{"compound": "cubic osmium monosilicide (OsSi)", "space_group": "Pm-3m, No. 221", "system": "freestanding 1.91-nm-thick (100)-oriented thin film, 13 atomic layers, symmetric Si termination", "method": "RPBE on rescaled r2SCAN geometries", "remark": "functionals differ widely on its moments", "largest atomic magnetic moment [μB]": 0.00}
{"compound": "cubic cobalt disilicide (CoSi2)", "space_group": "Fm-3m, No. 225", "system": "cleavage fracture on a (111) plane decorated with Cr_Co substitutional defects, fluorite-type structure, 2.05 Cr per nm² (1 per 4 primitive surface cells), charge-neutral cell, cleaved between atomic planes 1.53 Å apart, Si-terminated on both sides", "method": "r2SCAN", "largest atomic magnetic moment (at a rigid opening of 0.25 Å) [μB]": 1.95, "largest atomic magnetic moment (at a rigid opening of 0.45 Å) [μB]": 2.04, "largest atomic magnetic moment (at a rigid opening of 0.65 Å) [μB]": 2.07, "largest atomic magnetic moment (at a rigid opening of 0.9 Å) [μB]": 2.08, "largest atomic magnetic moment (at a rigid opening of 1.4 Å) [μB]": 2.06, "largest atomic magnetic moment (at a rigid opening of 2.2 Å) [μB]": 2.12}